First-principles data

1. Dion–Jacobson layered perovskite Nb₃Sr₂CsO₁₀: r²SCAN lowest zone-centre optic mode frequency (negative when imaginary) -34.06 cm^-1, mean electronic dielectric constant ε∞ 4.278, n_avg (long-wavelength limit, mean over directions) 2.068, optical anisotropy Δn (ne − no) -0.137